Q: What does r2SCAN ΔSCF on r2SCAN+rVV10 geometries give for a surface O atom (bonded to N of the adsorbate; 0.3 Å above the adsorbate-free surface's top heavy atom) beside reacted NF3 (split into FNO (with O from the slab, with no bond to the surface) and 2 × F (on Si)) on amorphous SiO2 with 4.1 OH per nm² (coverage 0.69 per nm²) (remark: its lab check passed, but had no case like this; one small patch, and a learned potential made the glass; the surface is metastable, as it has a lower form; other products may be lower; less sure, as electrons probably drifted into a level that the hole pulls down)?
A: The O 1s XPS binding energy referred to the vacuum level of the surface before adsorption and calibrated to a single measured peak is 542.49 eV, the ΔEB(O 1s) relative to the substrate line is 4.29 eV and the final-state relaxation term in BE(O 1s) − BE(substrate O 1s) is -0.45 eV.

Q: What does PBEsol ΔSCF on r2SCAN+rVV10 geometries give for a surface O atom (bonded to 2 Al; 2.2 Å below the adsorbate-free surface's top heavy atom) beside reacted CF2 (turned into CH2F2O (with H2O from the slab, with no bond to the surface)) on a-Al2O3 functionalized with OH at 7.2 groups/nm² (surface concentration Γ = 0.90 nm⁻²) (remark: its lab check passed, but had no case like this; one small patch, and a learned potential made the glass; the surface is metastable, as it has a lower form; other products may be lower)?
A: The O 1s XPS binding energy referred to the vacuum level of the surface before adsorption and calibrated to a single measured peak is 535.61 eV and the ΔEB(O 1s) relative to the substrate line is -0.43 eV.

Q: What does PBEsol ΔSCF on r2SCAN+rVV10 geometries give for a surface O atom (bonded to 2 H and Hf; donating an H bond to O; level with the surface's top heavy atom; one of 3 alike) of hydroxylated monoclinic HfO2(-111), with 2.3 terminal OH, 2.3 bridging OH and 2.3 H2O per nm² (remark: its lab check passed, but had no case like this)?
A: The O 1s XPS binding energy on the vacuum scale with single-line experimental calibration is 537.88 eV and the ΔEB(O 1s) relative to the substrate line is 3.00 eV.

Q: What does HSE06 ΔSCF on r2SCAN+rVV10 geometries give for a surface O atom (bonded to 2 Ga, and to Al of the adsorbate; 0.4 Å below the adsorbate-free surface's top heavy atom) beside intact adsorbed AlMe2Cl on InGaZnO4 (amorphous, bare surface) (surface concentration Γ = 0.86 nm⁻²) (remark: its lab check passed, but had no case like this; one small patch, and a learned potential made the glass; at best metastable, as a reacted form is lower)?
A: The O 1s XPS binding energy referred to the vacuum level of the surface before adsorption and calibrated to a single measured peak is 537.37 eV and the ΔEB(O 1s) relative to the substrate line is 1.32 eV.